orthorhombic Cs2Li2TiSe4 (C222) by r²SCAN+rVV10 → E_hull 0.0 meV/atom, atomisation energy per atom 3.79 eV atom⁻¹, density 3.99 g/cm^3
triclinic CsGaCl3 (P-1) by r²SCAN+rVV10 → E_hull 0.0 meV/atom, atomisation energy per atom 3.36 eV atom⁻¹, density 3.30 g/cm^3
monoclinic Ca4Mn4O11 (P21) by r²SCAN+U → E_hull 52 meV/atom, density 4.36 g/cm^3
monoclinic NaRhF4 (P21/c) by r2SCAN → E_hull 12 meV/atom, atomisation energy per atom 3.90 eV atom⁻¹, density 4.56 g/cm^3